At the ωB97M-V//ωB97X-D3(BJ) level, gaseous Ni(CO)2(SMe2) (name: dicarbonyl(dimethyl sulfide)nickel) (remark: not checked against measurements; the double hybrid and the other functionals disagree) shows an IP_vert of 7.17 eV and an adiabatic ionization energy of 6.54 eV. At the r2SCAN-D4//ωB97X-D3(BJ) level, gaseous LaF3 (name: lanthanum trifluoride) shows an IP_vert of 11.63 eV and an adiabatic ionization energy of 11.32 eV. At the ωB97M-V//ωB97X-D3(BJ) level, gaseous TaCl4(OCH2CF3) (name: tetrachloro(2,2,2-trifluoroethoxo)tantalum) (remark: not checked against measurements) shows an IP_vert of 11.07 eV, an adiabatic IP (cation undergoes rearrangement) of 9.93 eV, an electron affinity (vertical) of 1.76 eV, an adiabatic electron affinity (AEA) of 2.54 eV and a vertical detachment energy (VDE) of the anion of 2.91 eV. According to PBE0-D3(BJ)//ωB97X-D3(BJ), gaseous SiH2(iPr) (name: dihydrido(isopropyl)silicon) (remark: not checked against measurements) has an IP_vert of 8.05 eV, an adiabatic ionization energy of 6.97 eV, an electron affinity (vertical) of 0.62 eV and a vertical detachment energy (VDE) of the anion of 1.61 eV. According to B2GP-PLYP-D3(BJ)//ωB97X-D3(BJ), gaseous RuO2(OH)2 (name: dihydroxodioxoruthenium) (remark: not checked against measurements; the double hybrid and the other functionals disagree; spin-contaminated) has an IP_vert of 11.45 eV. According to ωB97M-V//ωB97X-D3(BJ), gaseous HfCl2(NMe2) (name: dichloro(dimethylamido)hafnium) (remark: not checked against measurements) has an IP_vert of 6.99 eV, an adiabatic ionization energy of 6.80 eV, an electron affinity (vertical) of 0.76 eV, an adiabatic electron affinity (AEA) of 0.85 eV and a vertical detachment energy (VDE) of the anion of 1.00 eV. According to PBE0-D3(BJ)//ωB97X-D3(BJ), gaseous MoH2F3 (name: trifluorodihydridomolybdenum) (remark: not checked against measurements) has an IP_vert of 9.75 eV, an adiabatic IP (cation undergoes rearrangement) of 8.76 eV, an electron affinity (vertical) of 0.89 eV, an adiabatic electron affinity (AEA) of 2.09 eV and a vertical detachment energy (VDE) of the anion of 3.45 eV. At the PBE0-D3(BJ)//ωB97X-D3(BJ) level, gaseous InCl3(NCMe) (name: (acetonitrile)trichloroindium) (remark: not checked against measurements) shows an IP_vert of 10.33 eV, an adiabatic ionization energy of 9.63 eV, an adiabatic EA (anion relaxes to weakly associated fragments) of 2.05 eV and a vertical detachment energy of the anion (weakly bound fragments) of 3.95 eV. According to PBE0-D3(BJ)//ωB97X-D3(BJ), gaseous ZnCl(dmae) (name: chloro(2-dimethylaminoethoxo)zinc) (remark: not checked against measurements) has an IP_vert of 8.95 eV, an adiabatic IP (cation undergoes rearrangement) of 8.04 eV, an adiabatic electron affinity (AEA) of 0.22 eV and a vertical detachment energy (VDE) of the anion of 1.50 eV. According to B2GP-PLYP-D3(BJ)//ωB97X-D3(BJ), gaseous La(SiH3)3 (name: tris(silyl)lanthanum) (remark: not checked against measurements) has an IP_vert of 7.98 eV, an adiabatic IP (cation undergoes rearrangement) of 5.76 eV, an electron affinity (vertical) of 1.44 eV, an adiabatic electron affinity (AEA) of 1.64 eV and a vertical detachment energy (VDE) of the anion of 1.71 eV. According to ωB97M-V//ωB97X-D3(BJ), gaseous WCl5(C2H4) (name: pentachloro(ethylene)tungsten) (remark: not checked against measurements; far from the other functionals) has an IP_vert of 8.77 eV and an adiabatic ionization energy of 8.58 eV. According to CCSD(T)//ωB97X-D3(BJ), gaseous NEt (name: ethylnitrene) (remark: not checked against measurements) has an IP_vert of 10.61 eV and an adiabatic IP (cation undergoes rearrangement) of 6.95 eV.